Calculated properties

At the r²SCAN+D3(BJ) level, HfZrTiS3Se3 (space group Cm, No. 8) shows a hole mass (harmonic mean over directions) of 0.270 m_e and an energy of mixing from HfZr2S3Se3 and HfTi2S3Se3 in the Cm structure of 7.963 meV/atom.